At the GFN1-xTB (tight binding) level, Al1 Ga3 In1 P5 (R3m) shows a lowest ω_opt(Γ) (< 0 if imaginary) of 41.49 cm-1.
According to DFT-LDA, Al2 As1 Sb1 (P-4m2) has a lowest ω_opt(Γ) (< 0 if imaginary) of 78.81 cm-1.
At the r2SCAN meta-GGA level, a sheet of boron nitride (uniaxial Δa/a0 = +2.4%, with a the shortest lattice vector) shows a lowest ω_opt(Γ) (< 0 if imaginary) of 830.6 cm-1.
At the PET-OMat-S (machine-learned potential) level, CdPt7 (Fm-3m) shows a lowest ω_opt(Γ) (< 0 if imaginary) of 78.89 cm-1.
At the DFT-LDA level, rutile tin(IV) oxide (-2% biaxial strain parallel to (110)) shows a lowest ω_opt(Γ) (< 0 if imaginary) of 19.46 cm-1.
According to MACE-MPA-0 (machine-learned potential), O6 Th1 Zr2 (C2/m) has a lowest ω_opt(Γ) (< 0 if imaginary) of 92.85 cm-1.
According to DFT (PBE), O3 Pd1 Sr2 (Immm) (+1.5% biaxial strain in (100), no Poisson relaxation) has a lowest ω_opt(Γ) (< 0 if imaginary) of -126.0 cm-1.
At the PET-MAD-S 1.6 (machine-learned potential) level, omeiite (OsAs₂) (Pnnm) shows a lowest ω_opt(Γ) (< 0 if imaginary) of 126.7 cm-1.
At the PET-OMat-S (machine-learned potential) level, Al8 Co2 Ta1 Ti1 (Imm2) shows a lowest ω_opt(Γ) (< 0 if imaginary) of 63.59 cm-1.
According to DFT (PBE), rhombohedral perovskite cesium trichlorogermanate (+0.75% biaxial strain parallel to (0001)) has a lowest ω_opt(Γ) (< 0 if imaginary) of 26.27 cm-1.
According to DFT (PBEsol), tetragonal silicon(IV) sulfide has a lowest ω_opt(Γ) (< 0 if imaginary) of 114.5 cm-1.
At the MACE-MPA-0 (machine-learned potential) level, gallium monoarsenide (+3% biaxial strain parallel to (001)) shows a lowest ω_opt(Γ) (< 0 if imaginary) of 234.5 cm-1.